DFT results

Calculations on ordered Mg₀.₇₅Zn₀.₂₅O in P6̄m2 with SevenNet-0 (machine-learned potential) yield a formation energy of -2.36 eV atom⁻¹.
Calculations on Ti₂MoC₂Si in P6̄m2 with PBEsol yield a second-order elastic constant C33 of 359.9 GPa, a second-order elastic constant C44 of 175.4 GPa, a Poisson's ratio (Hill) of 0.239, a longitudinal wave velocity of the polycrystalline aggregate of 8.391 km s⁻¹, a shear sound speed (polycrystalline) of 4.912 km s⁻¹ and a Debye temperature Θ_D from the average sound velocity of 715.3 K.
With TM, we obtain for MgLa₃N in Pm3̄m an average volume per atom of 27.2 Å³/atom.
With r2SCAN, we obtain for In3AsSb2 in P63mc a calculated energy gap of 0.00 eV.
With MACE-MPA-0 (machine-learned potential), we obtain for MoAu₃ in R3̄m an average volume per atom of 17.3 Å³/atom.
With HISS, we obtain for SrNiAuCd in R3m a softest optical mode frequency at q = 0 (negative if unstable) of 68.96 cm^-1.
With TM, we obtain for Rb2ZnGeS4 in I-42m a directionally averaged hole effective mass (harmonic mean) of 0.818 m_e.
With evGW@r2SCAN, we obtain for Mg2ZnO3 in P-6m2 (-1% biaxial strain in the (0001) plane) a calculated smallest valence-to-conduction band gap at the same k-point of 5.520 eV.
Calculations on ordered K₀.₅Na₀.₅Mg₀.₂₅Zn₀.₇₅P in Fmm2 (ε_[100] = +1%, uniaxial) with MACE-MPA-0 (machine-learned potential) yield an average volume per atom of 22.1 Å³/atom.
With HSE06, we obtain for NaLiCdO2 in C2/m (+2.25% biaxial strain in the (001) plane) a softest optical mode frequency at q = 0 (negative if unstable) of 52.53 cm^-1.
Calculations on GeBiTe₃ in R3̄ with r2SCAN+D3(BJ) yield an average volume per atom of 33.9 Å³/atom.
With r2SCAN+D3(BJ), we obtain for Sn2PtS4Se2 in C2/m a softest optical mode frequency at q = 0 (negative if unstable) of 56.82 cm^-1.